formula & case & theory & remark & result \\
\hline
formation of [Cu(C2H5)(acac)I] from [Cu(acac)] and CH3CH2I by gas-phase oxidative addition & acac: acetylacetonate & ωB97X-D3(BJ) & - & r_C–I (broken bond, product geometry) 2.96 Å; Mayer bond order of the broken C-I bond in the product 0.18; r_Cu–C (new bond, product geometry) 1.97 Å; MBO(Cu–C) for the new bond in the product 0.79; r_Cu–I (new bond, product geometry) 2.42 Å; MBO(Cu–I) for the new bond in the product 0.93 \\
gallium nitride (GaN) & Li-B pair (LiGa–BGa), N↑ − N↓ equivalent to 1 μB at q = +1 and 0 μB at q = 0, higher-lying local minimum at q = +1 & HISS & the same atoms are lower as another defect; such values missed their lab check & Franck–Condon relaxation energy in charge state +1 after a vertical transition from charge state 0 0.78 eV; S (q = +1, from the q = 0 geometry) 18; 1D effective phonon energy ħΩ, charge +1, +1/0 CCD 38 meV; Franck–Condon relaxation energy in charge state 0 after a vertical transition from charge state +1 0.92 eV; S (q = 0, from the q = +1 geometry) 19; 1D effective phonon energy ħΩ, charge 0, +1/0 CCD 46 meV \\
La2Si2O7 with an amorphous structure & one N2 molecule, lowest-energy solute site in one amorphous cell, centred 2.28 Å from the nearest atom of the solute-free host, minimum solute–host separation r(N–O) = 2.63 Å & PBE0-D3(BJ) on r2SCAN+rVV10 geometries & not checked against measurements; a learned potential made the glass; bonds of the glass change & gas insertion energy E_ins (w.r.t. the free gas, negative for binding) 0.43 eV \\
2H-filled V_O in a-InGaZnO4 (cooled at 270 K/ps) & average over sites & HSE06 (relaxed in HSE06) + transition-state theory with r2SCAN prefactors & a learned potential made the glass; not checked against measurements; in r2SCAN it would probably ionise first at some sites; a larger cell would probably lower r2SCAN's barrier at some sites & log10 of the per-second rate, lowest barrier, for 2 M–H → H2 at charge 0 and 100 °C -7.7; log10 of the per-second rate, lowest barrier, for 2 M–H → H2 at charge 0 and 250 °C -1.6; log10 of the per-second rate, lowest barrier, for 2 M–H → H2 at charge 0 and 400 °C 1.8 \\
amorphous In-Zn oxide (In:Zn = 5:1) & In atom (bonded to 4 O and 1 H; to 5 O without the defect; 1.94 Å from the defect) at an O vacancy holding one H (charge +1; as H on metal; the missing O was bonded to 3 In; nearest metals In at 1.9 Å, In at 2.0 Å, In at 2.1 Å, Zn at 3.5 Å and In at 3.5 Å) & r2SCAN meta-GGA & not checked against measurements; a learned potential made the glass; without the cell's charged background, about 0.2 eV higher per unit of positive charge; with the core hole its sign may differ & ΔE_B(In 1s, initial state) with respect to the pristine-film In average -0.09 eV; initial-state In 1s core-level binding energy shift relative to the same atom in the defect-free structure 0.28 eV \\
m-HfO2(001), bare and reconstructed, then with O replaced by 2 F at 2.8 per nm² & recoil ejection of HfF from the surface, E_kick = 21.16 eV away from the surface along its normal, on HfF as a whole incl. bridging ligands, single run, 4 Hf-O, 1 Hf-F and 1 F-Hf anchoring bonds, Hf 1.21 Å below the topmost atom, 1.06 nm² cell, 0 K, fragment tracked as kicked atoms with attached ligands, dissociated ones removed & r2SCAN molecular dynamics & - & kinetic energy of the leaving fragment in the normal direction, t = 115.41 fs 4.26 eV; kinetic energy of the leaving fragment in the normal direction, t = 140.88 fs 2.54 eV; kinetic energy of the leaving fragment in the normal direction, t = 175.97 fs 2.22 eV; kinetic energy of the leaving fragment in the normal direction, t = 207.69 fs 2.28 eV; kinetic energy of the leaving fragment in the normal direction, t = 242.48 fs 2.29 eV \\
Ga_As substitutional defect near the Al2O3/In0.5Ga0.5As(110) interface & 3.1 Å deep in In0.5Ga0.5As, measured from interface 1 (upper (110) face of In0.5Ga0.5As against Al2O3), 2 Ga + 2 In neighbours & HISS & one site in one model; shallow levels aren't counted & most stable defect charge state with the Fermi energy at the valence-band maximum of In0.5Ga0.5As 2 e; lowest-energy charge state with the Fermi level at the In0.5Ga0.5As CBM 0.00 e \\
amorphous phase of In-Ga-Zn-O with 3:1:2 cation stoichiometry & O atom (neighbours Zn at 2.04 Å (which has 5 O), In at 2.06 Å (6 O), In at 2.13 Å (6 O), Ga at 2.25 Å (5 O)), melt-quench model no. 7, without defects, 1 eV smearing, energy calibration from the experimental ZnO peak position & r2SCAN with half a core hole & not checked against measurements; a learned potential made the glass & absolute height of the 1st of 4 peaks in the oxygen K-edge absorption spectrum 0.82 Mb; oxygen K-edge photoabsorption cross section at peak 2 of 4 0.89 Mb; O K-edge XANES peak cross-section (peak 3 of 4) 0.97 Mb; O K-edge NEXAFS peak height (absolute cross section, 4th of 4 peaks) 0.77 Mb \\